DFT results

When tetragonal HgZn4Cl6 in No. 115 is calculated with r²SCAN, the cell volume per atom is 25.7 Å³/atom.